r2SCAN run on amorphous InGaZnO4 (quenching rate = 270 K/ps) with one O atom replaced by N, first shell of the O site before the defect is introduced: Ga at 1.82 Å, In at 2.13 and 2.18 Å (remark: a learned potential made the glass; not checked against measurements, and a related check on crystals missed; one site in one model) finished: O vacancy filling energy relative to ½N2 (q = 0 empty, q = -1 filled, EF at the CBM, negative if exothermic) = 0.84 eV, O vacancy filling energy relative to ½N2 (q = +2 empty, q = -1 filled, EF at the CBM, negative if exothermic) = 1.02 eV